When Y3VPd12 (space group P4/mmm) is calculated with DFT-r2SCAN, the principal EFG component Vzz at the V site is -1.09 ×10²¹ V/m², the vanadium electric field gradient (EFG) asymmetry parameter is 0.00, the V quadrupolar coupling constant CQ (absolute value) is 1.36 MHz and the highest zero-field quadrupole resonance frequency of the V nuclei is 0.292 MHz.
We ran r2SCAN+rVV10 shifted to the HSE06 gap on monoclinic LaBrCl2 (space group P21/m, monoclinic) and found that its direct absorption onset at α = 1 μm⁻¹ is 5.26 eV, its calculated absorption threshold measured from the band-gap energy is 0.11 eV, its direct absorption onset at α = 10 μm⁻¹ is 5.38 eV, its linear absorption coefficient (direct transitions, 589 nm) is 0.00 per μm and its ideal solar cell efficiency for a 0.5 μm thick absorber with direct absorption only is 0.0 %.
When tetragonal Cr8Ru (space group I4/mmm, tetragonal) is calculated with DFT-r2SCAN, the E_form is 0.05 eV atom⁻¹.
We ran DFT-r2SCAN on rhombohedral Nb2VFe3 (space group R-3m, rhombohedral) (remark: metallic, and in good metals electrons carry most of the heat) and found that its B/G is 2.28, its longitudinal sound velocity is 6.09 km s⁻¹, its vt is 3.20 km s⁻¹, its mean sound velocity vm is 3.58 km s⁻¹, its T_Debye is 444 K and its lower limit of lattice thermal conductivity is 1.2 W/(m·K).
We ran DFT-r2SCAN on tetragonal La2IrO5 (space group I4/m, tetragonal) and found that its per-atom electron population of the occupied O(2p) states is 4.8 and its occupied O 2p band centre relative to the VBM is -3.11 eV.
When monoclinic YMnTeO6 (space group C2/c, monoclinic) is calculated with r2SCAN+U, the modulus of rigidity (G) is 70.2 GPa, the elastic modulus (E) is 182 GPa, the Poisson's ratio is 0.30, the density ρ is 5.44 g/cm³, the bulk modulus of elasticity is 147 GPa and the universal anisotropy index A^U is 0.66.
When tetragonal MgMnPd2 (space group P4/mmm, tetragonal) is calculated with DFT-r2SCAN, the mean atomic volume is 15.3 Å³/atom.
When monoclinic In4SnS7 (space group Pc, monoclinic) is calculated with DFT-r2SCAN, the Eg (r2SCAN, no SOC) is 2.10 eV.
We ran DFT-HSE06 on monoclinic Rb2Pu2TiS6 (space group C2/m, monoclinic) and found that its calculated minimum direct energy gap is 1.42 eV.
We ran r2SCAN+U on trigonal AgNiGaF6 (space group P-31c, trigonal) and found that its average electron effective mass is 0.52 m0.
When monoclinic SrC2 (space group C2/m, monoclinic) is calculated with DFT-r2SCAN, the mean Sr Bader volume is 18.7 Å³ and the mean C Bader volume is 19.7 Å³.
When C14H9ClN2 (space group P21) is calculated with r2SCAN+rVV10, the DOS effective mass md* of the conduction band is 7.9 m0, the 300 K effective density of conduction-band states NC is 5.6e+20 per cm³, the gap to the next-higher conduction band is 0.02 eV, the hole mass is 5.7 m0, the hole DOS effective mass is 11 m0 and the effective density of states in the valence band at 300 K is 9.2e+20 per cm³.